[r2SCAN] 4H-SiC (P63mc) with Cd on 6.25% of the C sites (3.0×10²¹ cm⁻³), periodic array of neutral dopants, site beside 4 Si (hexagonal), at the undoped r2SCAN lattice, site symmetry 3m, no spin-orbit coupling (remark: not checked against measurements; the structure may be peculiar to so small a cell; another form is close in energy, and other methods may prefer it): mean Cd-p state energy in the conduction band, E − E_VBM = 3.20 eV, bottom of the Cd p level in the conduction band (above the valence band edge) = 2.51 eV, top of the Cd-p-derived conduction-band states above the valence band maximum = 3.82 eV, filling of the conduction-band Cd p level = 1.0 %, share on Cd of the Cd p level in the conduction band = 31 %